* Cu₂BaAs₄ in #139: r2SCAN+rVV10 average volume per atom 22.3 Å³ per atom